Simulation summary

crystal, case, method, remark, "Mg 2p3/2 binding energy (referenced to the vacuum level of the adsorbate-free surface, calibrated to one measured line) [eV]"
clean MgO(100), "surface Mg atom (bonded to 5 O, and to F of the adsorbate; level with the adsorbate-free surface's top heavy atom; one of 2 alike) beside intact adsorbed BF3, adsorbed at a surface density of 0.71 × 10¹⁴ per cm²", HSE06 ΔSCF on r2SCAN+rVV10 geometries, "its lab check passed, but had no case like this; its calibration, in a metal, may not carry over", 54.01
"H/Ge(100)-(2×1) (1 ML, one H per dimer atom)", "Mg atom (in C5H5Mg; bonded to 5 C, and to Ge of the surface) of the adsorbed product of the step Ge-H* + MgCp2 → Ge-Mg(C5H5)* + CpH, adsorbed at a surface density of 0.78 × 10¹⁴ per cm²", PBEsol ΔSCF on r2SCAN+rVV10 geometries, "its lab check passed, but had no case like this; its calibration, in a metal, may not carry over; the product may have lower forms", 55.18